Calculated properties

compound & space group & theory & calculated electronic band gap [eV] \\
\hline
trigonal LaCu$_{3}$Se$_{3}$ & P-31m & HSE06 & 1.99 \\